Ge<sub>2</sub>NiF<sub>6</sub> (No. 147) | r²SCAN+rVV10 | energy of formation: -2.16 eV per atom
PbSi<sub>5</sub>C<sub>6</sub> (No. 25) | PBEsol | energy of formation: 0.09 eV per atom
PtZrHfTe<sub>4</sub>S<sub>2</sub> (No. 8) | r²SCAN+rVV10 | energy of formation: -0.85 eV per atom
calcium diantimonide (CaSb<sub>2</sub>) (No. 63) | MS0 (remark: doubtful: it includes the strain energy of another functional's geometry) | energy of formation: -0.62 eV per atom
MnP-type rhodium monoarsenide | HSE06 | energy of formation: -0.70 eV per atom
Cd<sub>3</sub>TiRh<sub>4</sub> intermetallic (No. 123) | TM | energy of formation: -0.34 eV per atom
VCu<sub>3</sub> intermetallic (No. 221) | r²SCAN+rVV10 | energy of formation: 0.18 eV per atom
magnesium platinum gallium germanide Mg<sub>4</sub>Pt<sub>2</sub>GaGe (No. 187) | r2SCAN | energy of formation: -0.67 eV per atom